First-principles data

When Zn6SeSTe4 [C222] is calculated with PBEsol (remark: doubtful: it includes the strain energy of another functional's geometry), the mixing energy relative to Zn3STe2 and Zn3SeTe2 in the I-4m2 structure is -0.558 meV per atom.

When the (001) surface plane of InI [Cmcm] (11.7 Å film) is calculated with HSE06@PBE, the calculated min. direct gap is 2.323 eV.

We ran revPBE on WTi3O8 [C222] and found that its net magnetization is 0.10 μ_B/atom.

We ran PBEsol on Al substituting for Zn in Li2CdZnP2 [R3m] (under +2% of biaxial strain in the (0001) plane ({111} on the underlying cubic axes), 1 in 4) and found that its unit-cell edge length a is 4.227 Å, its lattice parameter c is 20.18 Å, its doped-site bond distance d_avg, averaged over the 4 nearest neighbours is 2.477 Å and its change in cell volume per atom is 0.060 %.

We ran optB88-vdW on TiBiRu2O6 [R3] and found that its calculated band gap is 0.00 eV.

When the (11-20) surface plane of LaAgF4 [R-3m] (8.3 Å film) is calculated with PBEsol, the ionisation energy is 5.40 eV.

We ran r2SCAN on a neutral aluminum antisite on the indium site (AlIn) in InAlO3 [R32] (40-atom cell, from the pure elements) (remark: doubtful: it includes the strain energy of another functional's geometry) and found that its defect formation energy is -3.09 eV.

When Pb4SnS4Te [Cm] is calculated with PW91, the calculated largest gap near EF is 0.263 eV and the calculated energy gap between occupied and unoccupied states is 0.263 eV.

We ran PBEsol on MnFeGaBi [Pmn21] and found that its mean atomic volume is 16.4 Å^3/atom.

We ran r2SCAN on In2GaSb3 [Cc] and found that its mean atomic volume is 33.0 Å^3/atom.

When hP12-WB2 [P63/mmc] is calculated with PBEsol (remark: doubtful: the average over energy may be far from the value at the Fermi level itself, and can even change the other way), the DOS within ~0.4 eV of EF is 0.272 states/eV per atom.

We ran PBEsol on the (010) surface plane of IrPd3 [P21/m] (3.9 Å film) and found that its work function φ is 5.30 eV.

When the (11-20) surface plane of MoRu [P-6m2] (5.5 Å film) is calculated with r2SCAN, the surface formation energy is 2.80 J/m².

When the (100) surface plane of ordered Hf0.5Ti0.5O2 [C2/m] (10.3 Å film) is calculated with PBE, the surface formation energy is 0.87 J/m².

When ordered AlP0.75As0.25 [R3m] is calculated with PET-MAD-S 1.6 (machine-learned potential), the C44 is 39.98 GPa, the Poisson's ratio (Hill) is 0.253, the estimated Vickers hardness (empirical correlation) is 6.853 GPa, the longitudinal acoustic velocity (polycrystalline average) is 7.109 km s⁻¹, the transverse acoustic velocity vT in polycrystalline form is 4.090 km s⁻¹ and the elastic-constant Debye temperature TD is 489.4 K.

We ran PBE on hcp Rh [P63/mmc] and found that its DOS within ~0.2 eV of EF is 1.758 states/eV per atom.

When As substituting for S in NaLi2PS4 [I-4] (1 in 16) is calculated with WC, the net spin magnetization integrated over the cell is 1 Bohr magnetons and the maximum atom-resolved spin moment is 0.620 Bohr magnetons.

When Al5InGa2P6As2 [P1] is calculated with GFN1-xTB (tight binding), the mean atomic volume is 22.3 Å^3/atom.

When the (100) surface of CoCu2 [C2/m] (6.1 Å film) is calculated with r2SCAN (remark: doubtful: the run may have ended in a false, metastable or unconverged electronic or spin state), the work function φ is 4.92 eV.

When V12SnGeSi2 [Fm-3] is calculated with PET-OMat-S (machine-learned potential), the B0 is 163 GPa.

When P substituting for S (site 3 of 7) in Sn4S7Se [P3m1] (1 in 21) is calculated with LDA, the calculated energy gap between occupied and unoccupied states is 0.168 eV.

When a substitutional gallium impurity at the aluminum site (GaAl) in AlSb [F-43m] (1 in 16) is calculated with PBEsol, the substitutional energy is 0.01 eV.

We ran PBE on KNaCu2Mo2N4 [P-42m] and found that its mean atomic volume is 16.0 Å^3/atom.

We ran r2SCAN on the (100) surface of TiMoC [I-4m2] (6.3 Å film) and found that its mean nearest-neighbor separation is 2.031 Å, its distance between the top and bottom atomic planes of the slab is 4.543 Å and its minimum distance between any two atoms is 1.957 Å.